Simulation summary

Experimentally, Ca1 Pb1 (P4/mmm) has a formation enthalpy of -119.7 kJ/mol, or -0.6203 eV/atom.
Q: What does r2SCAN+rVV10 give for Ca1 Pb1 in P4/mmm (remark: doubtful: it includes the strain energy of another functional's geometry)?
A: The ΔHf is -0.6 eV/atom.

Q: What does HSEsol give for W2Cr in I4/mmm?
A: The electronic density of states near the Fermi level (within about 0.2 eV) is 0.367 states/eV per atom and the mean Fermi speed is 7.415 10⁵ m/s.